cubic NaPb4B3N6 in #229 by DFT (r2SCAN) -> volume 15.5 Å³/atom
IrCo in P-3m1, (10-10) surface, 9.2 Å film by TM -> magnetic moment 0.97 μB/atom